{"formula": "iron nickel telluride FeNi2Te4", "sg": "C2/m", "case": "pressurized to 2.5 GPa", "xc": "r²SCAN", "calculated energy gap [eV]": 0.00}
{"formula": "actinium indium selenide AcInSe2", "sg": "P21/m", "xc": "MACE-MPA-0+D3(BJ) (machine-learned potential)", "remark": "without LO-TO splitting", "highest Γ-point phonon frequency [cm⁻¹]": 161}